First-principles data

Formula, Symmetry, Theory, Remark, Formation energy [eV/atom]
Pd2AgSn2, P3m1, RPBE, -, -0.35
TiTaSeTe3, P3m1, r2SCAN, doubtful: it includes the strain energy of another functional's geometry, -0.67
GaBAsP, R3m, PET-OMat-S (machine-learned potential), doubtful: it includes the strain energy of another functional's geometry, -0.11
ordered Sc₀.₈Ga₀.₂N, C2/m, PBE, -, -1.50
BaSbBr, Fdd2, AM05, -, -1.10
PbZn₃SeSTe₂, Cm, PBE, -, -0.46
Gd₄NiGa, F4̄3m, PBE+U, -, -0.30
PdNiGe, P3m1, PBE, -, -0.30
ZnAl₂ZrN₄, Pm, PBEsol, -, -1.15
ordered InP₀.₅As₀.₅, P2₁3, r2SCAN, doubtful: it includes the strain energy of another functional's geometry, -0.24
CdZn₄S₃Se₂, R3m, PET-MAD-S 1.6 (machine-learned potential), -, -0.91
PbTi2SnO6, R32, r2SCAN, doubtful: it includes the strain energy of another functional's geometry, -2.49